compound  case  functional  remark  ⁷¹Ga NMR quadrupolar coupling parameter C_Q [MHz]  quadrupolar asymmetry parameter ηQ
a-InGaZnO4  Ga atom (bonded to 4 O; 3.76 Å from the defect) at an O vacancy holding one H (charge -1; as H on metal; the missing O was bonded to 1 In and 3 Zn; nearest metals Zn at 1.7 Å, Zn at 1.9 Å, Zn at 2.6 Å, In at 3.1 Å and Ga at 3.3 Å)  r2SCAN  such values missed their lab check; a learned potential made the glass; metals trap two of the electrons, and in HSE06 such forms are almost never as stable as charge +1  16.0  0.55